{"compound": "monoclinic HfO2", "space_group": "P21/c", "system": "N on O's site, threefold O site, charge +4, 1 unpaired electron, N relaxed off the site, like an interstitial beside a vacancy", "method": "r2SCAN", "nitrogen–oxygen separation for the 4th closest O in the combined coordination environment of N and its unrelaxed site [Å]": 2.77, "k_stretch(N–O) for the 4th closest O to N among those adjacent to it or to its initial site [eV/Å²]": 1.3, "nitrogen–oxygen separation for the 5th closest O in the combined coordination environment of N and its unrelaxed site [Å]": 2.83, "k_stretch(N–O) for the 5th closest O to N among those adjacent to it or to its initial site [eV/Å²]": 0.2}